{"compound": "Si5Sn", "space_group": "No. 155", "method": "DFT-PBEsol", "bulk modulus B [GPa]": 85}
{"compound": "TiCrC", "space_group": "P3m1", "method": "SevenNet-0 (machine-learned potential)", "bulk modulus B [GPa]": 126}
{"compound": "Al2GaO6Sc", "space_group": "No. 146", "method": "DFT-PBE", "bulk modulus B [GPa]": 198}
{"compound": "BaSrNbO4", "space_group": "I4mm", "method": "MACE-MPA-0 (machine-learned potential)", "bulk modulus B [GPa]": 99}